Zr3S (I-4), (110) surface, 15.2 Å film by PET-OMat-S (machine-learned potential) => surface energy σ 1.25 J/m²
intermetallic BaMgAu2Ga(100) (#119), slab thickness = 6.6 Å by PET-MAD-S 1.6 (machine-learned potential) => surface energy σ 0.86 J/m²
intermetallic V2NiCu(110) (#123), slab thickness = 3.5 Å by DFT-r2SCAN => surface energy σ 2.51 J/m²
MgV2O4 (I41/amd), Pt substituting for V, 1 in 8 by DFT-PBEsol (remark: doubtful: the cell isn't fully relaxed) => substitution energy E_sub 5.85 eV
RhAl3 (P42/mnm), Fe substituting for Rh, 1 in 8 by DFT-r2SCAN => substitution energy E_sub 1.72 eV
Ga4SeS3 (#12), Pb replacing Ga (site 4 of 4), 1-in-24 replacement by rVV10 => substitution energy E_sub 1.84 eV
beta-As2Te3 (R-3m), Ca substituting for Te (6-fold site), 1 in 21 by GW (G0W0 from r2SCAN) => calculated largest eigenvalue gap in the neighborhood of the Fermi level 0.715 eV, calculated highest occupied to lowest unoccupied eigenvalue gap 0.715 eV; vs observed: undoped As2Te3 (monoclinic, C2/m): band gap 1.0 eV (0 K)
intermetallic Rh2Co, (0001) surface slab, around 13 Å thick, {111} surface in the parent cubic setting, substitutional Ag on the outermost Rh sites by HSE12s (remark: doubtful) => workfunction 4.71 eV